First-principles data

Q: What does r2SCAN give for Zn3Ba2As2O2 in I4/mmm, no. 139?
A: The formation energy is -1.47 eV atom⁻¹.

Q: What does r2SCANh give for AlSrGeH in P3m1, no. 156?
A: The formation energy is -0.62 eV atom⁻¹.

Task: estimate the r2SCAN result for Cr5LiS8 in C2/m, no. 12.
Answer: formation energy -1.09 eV atom⁻¹

Q: What does r2SCAN give for Ir2Ca2Si in Immm, no. 71?
A: The formation energy is -0.74 eV atom⁻¹.

Q: What does r2SCAN+U give for CoF4 in P2/c, no. 13?
A: The formation energy is -1.67 eV atom⁻¹.

Task: estimate the r2SCANh result for Ba2GeS4 in Pnma, no. 62.
Answer: formation energy -1.73 eV atom⁻¹

Q: What does r2SCAN+rVV10 give for HgNa4As2 in Immm, no. 71?
A: The formation energy is -0.37 eV atom⁻¹.

Task: estimate the r2SCAN result for Co2Fe2Ti3Si in P-4m2, no. 115.
Answer: formation energy -0.40 eV atom⁻¹